First-principles data

the antipolar Pbca phase of HfO2 with Si and Ti substituted on 6.25% and 6.25% of the cation sites, respectively (stress-free, Hf28Si2Ti2O64 SQS supercell, one configuration) was studied in DFT (r2SCAN) (remark: not checked against measurements), where its shortest edge of the pseudocubic cell equals 4.962 Å, its middle edge of the pseudocubic cell equals 5.052 Å and its longest edge of the pseudocubic cell equals 5.178 Å.

Within hybrid DFT (HSE06), a nearest-neighbor Va_N–Be_Al pair in wurtzite AlN (P63mc) (ground-state structure at each charge state q) (remark: not checked against measurements) is found to have a change in formation energy at a hydrostatic volume change of -1.5% (charge +2, Fermi level at the valence band top) of 60 meV, a change in formation energy at a hydrostatic volume change of +1.5% (charge +2, Fermi level at the valence band top) of -67 meV, a change in formation energy at -2% biaxial strain in the (001) plane (charge +2, Fermi level at the valence band top) of -154 meV, a change in formation energy at +2% biaxial strain in the (001) plane (charge +2, Fermi level at the valence band top) of 71 meV, a change in formation energy at -1% strain under uniaxial stress along [100] in the most favourable orientation (charge +2, Fermi level at the valence band top) of -57 meV and a change in formation energy at +1% strain under uniaxial stress along [100] in the most favourable orientation (charge +2, Fermi level at the valence band top) of 8 meV.

oxygen vacancy in amorphous indium–gallium oxide (In:Ga atomic ratio 1:2) (site-averaged (11 sites), O site coordinated by 1 In + 2 Ga, EF = E_CBM, reference ½O2) was studied in hybrid DFT (HSE06) (remark: a learned potential made the glass; not checked against measurements), where its formation energy (charge +2) equals 3.50 eV.

Si–Ge bond cleavage in SiH(GeH3)F-GeH3 (a cluster model of SiGe) by HF in aqueous solution (3 extra explicit H2O, [etchant] = 1 M, associative pathway) was studied in PBE0-D3(BJ)/SMD//B3LYP-D4 (remark: this method missed its lab check; the change with temperature is unreliable; ωB97M-V's barriers for Ge and SiGe are far above those from measured etch rates), where its log10 of the Eyring rate per bond in s⁻¹ (80 °C, 1 mol/L of etchant) equals 0.2.

Within RPBE on rescaled r2SCAN geometries, an extra O atom in amorphous Ru50Zr50 (mean over cells, without zero-point energy) (remark: not checked against measurements; for H in metallic glasses such barriers are mostly above the measured ones; a learned potential made the glass) is found to have an activation energy of permeation (per atom, from triplet O2 gas) of -2.28 eV.

A free-standing 0.65 nm thick (11-20) film of MoP (P-6m2) (4 atomic layers, with 5.6 O atoms/nm² adsorbed in an ordered layer on the top face) was studied in RPBE on rescaled r2SCAN geometries (remark: this method missed its lab check on elements' work functions), where its work function (mean of the top and bottom faces) equals 5.19 eV.

Within RPBE//r2SCAN+rVV10, the reaction SiH2Br2(g) → SiH2Br* + Br* (dissociative adsorption; the two halves go to the two atoms of one dimer) at whichever two nearby dimer atoms give the lowest path (bare Si and bare Si) on 2×1-reconstructed clean Si(001) (2.36 nm² surface cell) (remark: r2SCAN+rVV10 missed its lab check on barriers) is found to have an activation barrier (from the adsorbed state) of -0.13 eV and an overall barrier (largest rise from any state to a later one) of 0.19 eV.

Within r2SCAN on HSE06 geometries, Ca on Al's site next to F on O's site in alpha-Al2O3 (R-3c) (charge +2, spin 1, about C1 symmetry, nucleus: Al with 6 O at 1.80 to 2.04 Å, 6.44 Å from the atom with the most spin) is found to have a quadrupole coupling eQVzz/h of ²⁷Al of 5.24 MHz and a net spin on the atom (in its Voronoi cell) of -0.006 electrons.

[Ce(HO2)(O2)(H2O)5]⁺(aq) (roughly capped square antiprismatic, singlet, ligand bound by 3 O and 1 OH, protonated at coordinated O; ligand, in any protonation state: peroxide) was studied in B3LYP-D4/C-PCM with no outer waters, where its shortest bond length from Ce to the ligand's O equals 2.167 Å, its longest bond length from Ce to the ligand's O equals 2.257 Å, its bond length from Ce to the ligand's OH equals 2.549 Å, its shortest bond length from Ce to water equals 2.544 Å and its longest bond length from Ce to water equals 2.581 Å.

Within LAK on r2SCAN geometries, the 48 Zn atoms in amorphous In-Zn-O with In:Zn = 1:2 (defect-free, melt-quenched sample 4) (remark: such values missed their lab check; a learned potential made the glass) is found to have a mean size of the quadrupole coupling C_Q of ⁶⁷Zn (over all) of 20.8 MHz, a mean size of the quadrupole coupling C_Q of ⁶⁷Zn (over the 38 bonded to 4 O) of 19.6 MHz and a mean size of the quadrupole coupling C_Q of ⁶⁷Zn (over the 8 bonded to 5 O) of 19.3 MHz.

Within DFT (r2SCAN), TiAl(100) surface (P4/mmm) (CuAu-type (L1₀) slab, thickness 15.9 Å, relaxed (1×1) cell, fracture between layers 1.99 Å apart, each surface exposing Ti and Al, for the Ti atom 1.94 Å deeper than the outermost atom) (remark: r2SCAN probably overstates the clean faces' magnetism) is found to have an outward displacement from the bulk site of 0.03 Å, a lateral displacement from the bulk site of 0.00 Å, a Bader charge of 0.76 e, a shortest Ti-Ti distance of 2.763 Å and an atomic magnetic moment of 0.39 μB.

Al on Si's site next to P on Si's site in HfSiO4 (I41/amd) (charge +1, spin 1/2, about Cs symmetry, nucleus: Si with 4 O at 1.63 Å, 3.31 Å from the atom with the most spin) was studied in hybrid DFT (HSE06) (remark: the isotropic part lacks core polarization), where its isotropic ²⁹Si hyperfine coupling a equals 1.53 MHz and its axial ²⁹Si hyperfine coupling b (A∥ = a + 2b) equals -0.32 MHz.

Within DFT (PBEsol), a single In adatom on Al(111) (remark: the same calculation in r2SCAN+rVV10 missed its lab check on barriers) is found to have a hopping diffusion barrier in the easiest direction of 0.031 eV.

Within harmonic transition-state theory on RPBE//rev-vdW-DF2, the surface reaction HCOOH* → CHOH* + O* over Ru(10-15) at a chd coverage of 1.2 per nm² (1.69 nm² cell, chd: 1,3-cyclohexadiene) (remark: any barrier to entering the layer is left out) is found to have a log10 of the reaction probability per collision from the gas (300 °C, if the layer doesn't block it) of -7.7.

Within DFT (r2SCAN), a nearest-neighbor Si_B–C_As pair in cubic BAs (F-43m) (charge 0, C3v symmetry, local vibrational mode: the highest of 9) is found to have a harmonic wavenumber of 797 cm-1, a harmonic wavenumber (64-site cell, one k-point) of 768 cm-1, a harmonic wavenumber (¹³C in place of ¹²C at the defect's C) of 776 cm-1 and a harmonic wavenumber (³⁰Si in place of ²⁸Si at the defect's Si) of 795 cm-1.

The recoil ejection of F from the surface of initially bare Ge(100), with buckled dimers (p(2×2)), then modified (added F: 4.7 per nm²) (kick along the outward normal to the F atom, which has 1 F-Ge bond to the surface and is outermost, 1.28 nm² cell at 0 K) was studied in DFT (r2SCAN) (remark: this method missed its lab check on differences between elements' cohesive energies), where its frozen-atom removal energy (to take neutral F far away with every atom frozen) equals 4.70 eV.